According to RPBE on r2SCAN geometries, Ga migration by the vacancy mechanism in ZrSi2 (Cmcm) (on Si's site, paired with a vacancy of Si, axes c < a < b, rich limits set by the pure elements or spontaneous vacancies, ignoring other compounds) (remark: the same calculation in r2SCAN missed its lab check; diffusion in real samples may be far faster) has a Zr-rich activation energy for diffusion via equilibrium vacancies of 1.22 eV and a Si-rich activation energy for diffusion via equilibrium vacancies of 2.05 eV. At the BEEF-vdW on rev-vdW-DF2 geometries level, an ordered monolayer of the amine C10H6F17N (R-NH2 → RNH2*, R = 1H,1H,2H,2H-perfluorodecyl) on clean rutile GeO2(110) (areal density 2.24 nm⁻², 2-molecule supercell) (remark: not checked against measurements; sensitive to the slab's thickness) shows a per-molecule reaction energy ΔEr (from the uncoated surface and gaseous reactant, ΔEr < 0 favorable) of -2.25 eV. At the PBEsol on r2SCAN geometries level, Be in solid solution in VN (No. 187) (chemical-potential range limited by precipitation of the pure elements or by vacancies forming spontaneously, without other compounds as competing phases) (remark: not checked against measurements; a structure wasn't relaxed in its final electronic state) shows an equilibrium activation energy for diffusion by the interstitial mechanism, relative to its most stable site (V-rich limit) of 5.11 eV and an equilibrium activation energy for diffusion by the interstitial mechanism, relative to its most stable site (N-rich limit) of 6.23 eV. According to harmonic transition-state theory on RPBE//rev-vdW-DF2, the reaction Hf(HCl)Cp2NCl* → HfCp2NCl* + HCl* on Hf/N-terminated HfN(100) (remark: a reactant or product has no intact minimum) has a log₁₀ of the forward rate constant kf (s⁻¹) at 200 °C of 12.9, a log₁₀ of the forward rate constant kf (s⁻¹) at 300 °C of 12.8 and a log₁₀ of the forward rate constant kf (s⁻¹) at 400 °C of 12.8. According to LAK on r2SCAN geometries, an O atom (bonded to 2 Ga and 1 Zn; 3.56 Å from the defect) at interstitial H (charge +1; as a hydroxyl; nearest metals Ga at 2.3 Å, Ga at 2.4 Å, Ga at 2.6 Å, Ga at 3.3 Å and Ga at 3.3 Å) in amorphous gallium-zinc oxide (2:1 Ga:Zn) (remark: such values missed their lab check; a learned potential made the glass) has a ¹⁷O quadrupolar coupling constant C_Q of 3.78 MHz. At the DFT-r2SCAN level, Si diffusion along the coincidence interface of Rh(111) with bcc Ta(110) (matched at 6:5 surface cells, rotated by 19.5°, Ta strained by -0.4% and -2.4%) (remark: this method missed its lab check; an idealized interface; metastable, as the host can rebuild around the defect) shows an energy difference between the substitutional Si–vacancy pair on Rh sites and the most stable state of Si there of 1.11 eV. At the harmonic transition-state theory on rev-vdW-DF2 level, the reaction ScCp2Cl* → ScCpCl* + (Cp)* on Al/Sc-terminated Al3Sc(111) precovered with 2.5 (Cp) per nm² (2.03 nm² cell) (remark: this method missed its lab check on clean surfaces' barriers; an adsorbed state may be short-lived; the path may rise further; a lower path may have been missed; only an estimate, as no saddle converged; may be too fast, as any rise to the separated fragments isn't counted; DFT didn't follow the whole path) shows a log₁₀ of the forward rate constant kf (s⁻¹) at 200 °C of -0.6, a log₁₀ of the forward rate constant kf (s⁻¹) at 300 °C of 1.8 and a log₁₀ of the forward rate constant kf (s⁻¹) at 400 °C of 3.5. According to r2SCAN on HSE06 geometries, a sulfur-on-oxygen substitution in ordered Hf0.5Zr0.5O2 (No. 7) (polar orthorhombic phase, Hf and Zr in alternate (001) planes, charge +1, spin 1/2, on the O site with 2 Hf and 1 Zr at a mean 2.11 Å, about C1 symmetry, nucleus: O with 2 Hf at 2.07 to 2.20 Å and 1 Zr at 2.17 Å, 2.6 Å from the atom with the most spin) (remark: this charge is never the stable one; the sign means little, as η is near 1) has a ¹⁷O quadrupole coupling constant of -1.02 MHz. At the RPBE//rev-vdW-DF2 level, CH3N(CH3)CH2CHNCH3 surface species on a NiAl(100) slab with aluminum termination (remark: the same calculation in rev-vdW-DF2 missed its lab check) shows an energy of adsorption (negative = exothermic) of -1.77 eV and a ΔEf (vs. CH4(g), NH3(g), H2(g)) of 5.19 eV. According to r2SCAN with half a core hole, an O atom (neighbours Ga at 1.80 Å (which has 4 O), Ga at 1.90 Å (5 O), Ga at 2.10 Å (5 O)) in amorphous indium-gallium oxide (1:5 In:Ga) (non-defective cell, melt-quench realization 4, spectrum broadened by 1 eV, photon energies calibrated using the experimental ZnO peak) (remark: not checked against measurements; a learned potential made the glass) has a X-ray absorption cross-section σ at O K-edge peak 1 of 2 of 0.85 Mb and a σ_peak (O K-edge, 2nd of 2 peaks) of 1.41 Mb. According to RPBE//r2SCAN+rVV10, Nb(110) slab, initially bare, with S surface coverage of 3.3 atoms per square nanometre (lateral cell area of 0.92 nm²) (remark: r2SCAN+rVV10 missed its lab check on level shifts) has a surface work function of 4.71 eV and a change in work function from the unmodified surface of 0.33 eV. At the G0W0@ωB97X-D3(BJ)//ωB97X-D3(BJ) level, gaseous InCl2(OSiH3) (name: dichloro(siloxo)indium) (remark: not checked against measurements) shows a vertical ionization energy from occupied level 2 (counted from the HOMO, degenerate levels as one) of 12.2 eV, a vertical ionization energy from occupied level 3 (counted from the HOMO, degenerate levels as one) of 12.5 eV, a vertical ionization energy from occupied level 4 (counted from the HOMO, degenerate levels as one) of 12.9 eV, a vertical ionization energy from occupied level 5 (counted from the HOMO, degenerate levels as one) of 13.7 eV, a vertical ionization energy from occupied level 6 (counted from the HOMO, degenerate levels as one) of 13.9 eV and a vertical ionization energy from occupied level 7 (counted from the HOMO, degenerate levels as one) of 14.0 eV. According to optB88-vdW//rev-vdW-DF2, the reaction Ru(CH2CHCHCH2)(CO)3* + O* → Ru(CH2CHCHCH)(CO)3* + OH* on Ru(0001) precovered with 10.1 O per nm² (1.59 nm² cell) (remark: the same calculation in rev-vdW-DF2 missed its lab check on clean surfaces' barriers; the clean surface's cell may differ in width; it binds differently on the clean surface) has a coverage-induced shift of the transition-state energy from its clean-surface value, both relative to the gas phase of 2.40 eV. According to DFT-r2SCAN, a V_O+NH defect near the interface of monoclinic-phase HfO2(001) on amorphous SiO2 (within monoclinic HfO2, 0.2 Å away from interface no. 1) (remark: one site in one model; the defect moves or rebonds away from this site; not checked against measurements) has a binding energy (positive if bound) relative to a free NH radical (Fermi level at the VBM of monoclinic HfO2) of 0.15 eV and a binding energy (positive if bound) relative to a free NH radical (Fermi level at mid-gap of monoclinic HfO2) of 4.63 eV. At the collision-limit rate theory on PW6B95-D3(BJ)//ωB97X-D3(BJ) level, the gas-phase protolysis ScCl3 + PH3 → Sc(PH2)Cl2 + HCl (remark: the same calculation in ωB97M-V missed its lab check on rates; no saddle was found, and the real rate may be far lower) shows an upper bound on log10(k∞/cm³ molecule⁻¹ s⁻¹) at 100 °C of -30.2, an upper bound on log10(k∞/cm³ molecule⁻¹ s⁻¹) at 200 °C of -25.5, an upper bound on log10(k∞/cm³ molecule⁻¹ s⁻¹) at 300 °C of -22.4 and an upper bound on log10(k∞/cm³ molecule⁻¹ s⁻¹) at 400 °C of -20.3. At the r2SCAN+rVV10 level, the ligand transfer F* + CF3COOH → CF3COO* + HF, which hands CF3COO to a top Zn atom (originally bonded to 4 F and 1 O) on fluorinated w-ZnO(10-10) (11.9 F/nm²) (lateral cell area of 1.34 nm²) (remark: the product has a lower form; the surface is metastable, as it has a lower form) shows a difference in zero-point vibrational energy between the separated products and the separated reactants of -0.08 eV.